DFT results

We ran r2SCAN+rVV10 on YAuSe2 (P3m1) and found that its volume per atom is 25 Å3/atom.

When Sr4S3 (R-3m) is calculated with r2SCAN, the volume per atom is 32 Å3/atom.

We ran r2SCAN+rVV10 on Mn3RuGaSb5 (R3m) and found that its volume per atom is 22 Å3/atom.

We ran LDA on LiFe2Pd3Al6 (P-3m1) and found that its G is 94 GPa and its E is 237 GPa.

When Sc2MoN4 (P63mc) is calculated with r2SCAN, the net magnetic moment μ is 0.0 μ_B/atom.

We ran r2SCAN on the Li2Mn2GaTe5 (10-1) surface (C2) and found that its electron work function is 4.8 eV.

When HfSe2S (P21/m) is calculated with HSE06, the calculated bandgap energy is 1.1 eV.

We ran r2SCAN on Ru7C (P-3m1) and found that its volume per atom is 13 Å3/atom.